rutile titanium(IV) oxide, Fe-on-Ti substitution (Fe_Ti) by DD-RSH-CAM (remark: this method missed its lab check on levels) => PL FWHM (300 K, hole capture, initial charge -2) 0.68 eV